Simulation summary

HISS gives Cs2MgI3Br in Immm (remark: doubtful: it includes the strain energy of another functional's geometry) a mixing energy relative to Cs2MgBr4 and Cs2MgI4 in the I4/mmm structure of -4.778 meV/atom.